First-principles data

tin disulfide [#122] / r²SCAN+rVV10 / volume 27.0 Å³ per atom